{"formula": "trigonal Ru₂Mo", "sg": "P3̄m1, no. 164", "xc": "PBEsol", "D_calc [g/cm³]": 11.56, "average nearest-neighbor distance ⟨dNN⟩ [Å]": 2.586, "cell parameter a [Å]": 4.315, "lattice parameter c [Å]": 2.656, "average Ru-site bond length (8 nearest neighbors) [Å]": 2.683}
{"formula": "rhombohedral PdNi", "sg": "R3̄m, no. 166", "case": "-1.5% equibiaxial strain in (0001)", "xc": "PBE", "cell volume per atom [A^3/atom]": 13.1}
{"formula": "Sr2LaNbO6", "sg": "Pmm2", "case": "+1.5% biaxial strain in the (001) plane", "xc": "PBE0@PBE", "computed direct gap Eg,dir [eV]": 4.931}
{"formula": "rhombohedral Ba₃YNiO₆", "sg": "R3̄c, no. 167", "xc": "PBE+U", "max. atomic spin moment ms [μB]": 1.550}
{"formula": "orthorhombic RuCuAl₂", "sg": "Cmme, no. 67", "xc": "WC", "DOS near EF (about ±0.2 eV) [states/eV per atom]": 0.483}
{"formula": "monoclinic ScPS₂Te₂", "sg": "C2, no. 5", "case": "same cell size and shape as AlPS₂Te₂", "xc": "LDA", "computed band-gap energy [eV]": 0.84}
{"formula": "orthorhombic CeNi₄Sn", "sg": "Cmmm, no. 65", "xc": "optB86b-vdW", "remark": "doubtful: it includes the strain energy of another functional's geometry", "enthalpy of formation [eV/atom]": -0.39}
{"formula": "trigonal ordered CdS₀.₅Se₀.₅", "sg": "P3m1, no. 156", "xc": "PBEsol", "cell parameter a [Å]": 4.217, "lattice parameter c [Å]": 20.64, "D_calc [g/cm³]": 5.264, "average nearest-neighbor distance ⟨dNN⟩ [Å]": 2.567}